Compound, Symmetry, Case, Functional, Remark, Result
initially bare (110)-oriented InP after a surface uptake of 8.2 × 10¹⁴ HBr/cm², -, "reaction HBr(g) → HBr(surface, split or whole), 1.47 nm² cell", r2SCAN+rVV10, "this method missed its lab check on metals; a rebuilt layer, which a real surface needn't reach", mean reaction energy between zero coverage and this coverage -1.39 eV; mean energy change of the reaction on going from 6.1 nm⁻² to this coverage -1.01 eV
beta-Si3N4, P63/m, "Nb on Si's site, in its lowest form at each charge", HSE06, not checked against measurements, "ΔEf (q = +1, EF = E_VBM) at a hydrostatic volume change ΔV/V0 = -1.5% 216 meV; ΔEf (q = +1, EF = E_VBM) at a hydrostatic volume change ΔV/V0 = +1.5% -212 meV; change in defect formation energy at -2% biaxial strain in the (001) plane for charge state +1, with the Fermi level at the VBM 337 meV; change in defect formation energy at +2% biaxial strain in the (001) plane for charge state +1, with the Fermi level at the VBM -386 meV; strain-induced shift in formation energy for the lowest-energy defect orientation, uniaxial stress along [100], -1% strain, q = +1, EF = E_VBM 21 meV; strain-induced shift in formation energy for the lowest-energy defect orientation, uniaxial stress along [100], +1% strain, q = +1, EF = E_VBM -94 meV"
the reaction Al(N(CH3)2)(acac)* → Al(N(CH3)2)* + acac* on Al-terminated RuAl(100), -, acac: acetylacetonate, RPBE//rev-vdW-DF2, this method puts whole depositions too far uphill, reaction energy with each species adsorbed separately 1.19 eV
gas-phase ion-pair process e⁻ + Ni(CO)(PF3) → Ni(CO)⁺ + PF3⁻ + e⁻, -, -, ωB97M-V//ωB97X-D3(BJ), not checked against measurements; the double hybrid and the other functionals disagree, 0 K thermochemical threshold energy 9.00 eV
"vacancy-compensated Y-doped Pca2₁ HfO2 (Y on 6.25% of cation sites, vacancies on 1.56% of O sites) with the dopants filling adjacent cation planes normal to b in turn", -, "stress-free, Hf30Y2O63 cell, uniform polarization reversal with oxygen crossing the cation planes, through Pbcm", r2SCAN+rVV10, -, transition-state cell volume normalised by the number of cation sites 32.69 Å^3; theoretical bandgap energy (at the transition state) 3.61 eV
the reaction cod* → cyclo[CH2CH2CHCHCH2CHCHCH]* + H* on Rh(211), -, "cod: 1,5-cyclooctadiene", harmonic transition-state theory on r2SCAN+rVV10//rev-vdW-DF2, the same calculation in rev-vdW-DF2 missed its lab check on barriers; the slab's lower magnetic state isn't used, log10 of the forward rate constant in s⁻¹ at 200 °C 10.7; log10 of the forward rate constant in s⁻¹ at 300 °C 11.0; log10 of the forward rate constant in s⁻¹ at 400 °C 11.2; log10 of the backward rate constant in site⁻¹ s⁻¹ at 300 °C and unit coverages 5.7; common logarithm of the reaction probability per molecule striking the surface from the gas at 300 °C 0.0
rock-salt TaC, Fm-3m, Sn on Ta's site, r²SCAN, not checked against measurements, "V_rel 4.2 Å^3; strain derivative of the formation energy under tensile biaxial strain in the (001) plane -145 meV/%; strain coefficient of the formation energy for uniaxial stress along [100], tension positive -62 meV/%"
clean (001) face of TiSi2 in the C54 structure, -, "surface Si atom (bonded to 3 Si and 4 Ti, and to O of the adsorbate; level with the adsorbate-free surface's top heavy atom) beside intact adsorbed EtCOOH, coverage 0.64 per nm²", r2SCAN+rVV10, "the thin slab distorts; the surface is metastable, as it has a lower form; a bond of the surface opens", smallest bond length d(Si–Si) 2.51 Å; max. Si-Si bond distance 2.62 Å; length of the shortest silicon–titanium bond 2.58 Å; longest Si–Ti bond 2.97 Å; Si–O bond length to the adsorbate 1.82 Å